Calculated properties

Compound, Space group, Method, Result
SrCaMgSbAs, Cmc21, r2SCAN+rVV10, per-atom electron population of the occupied Sb(5s) states 1.8; occupied Sb 5s band center relative to the valence band maximum -8.48 eV; per-atom electron population of the occupied Sb(5p) states 5.0; occupied Sb 5p band center relative to the valence band maximum -1.49 eV; per-atom electron population of the occupied As(4s) states 1.8; occupied As 4s band center relative to the valence band maximum -9.83 eV
SrPdSb, P-6m2, r2SCAN+rVV10, "ħω_p (intraband, unscreened) 4.72 eV; smallest principal Drude plasma energy ħω_p 3.03 eV; lowest plasmon energy 1.65 eV; threshold photon energy ħω_ib for interband absorption 0.56 eV; photon-energy span of the clear window above the plasmon 0.00 eV; solar absorptivity of the opaque material 50 %"
SrPtGeSi2, I4mm, r²SCAN, G-modulus 51.1 GPa; Young's modulus E 131 GPa; Poisson ratio (ν) 0.28; D_calc 7.10 g cm⁻³; bulk modulus (K) 97.7 GPa; A_U 0.05
HgCr(SeO4)2, C2/m, r2SCAN shifted to the HSE06 gap, "n(589 nm, E nearly ⊥ ac) 1.59; index of refraction at 16° to the a-axis for a wavelength of 589 nm 1.98; refractive index at 589 nm at 8° to the c axis 2.28"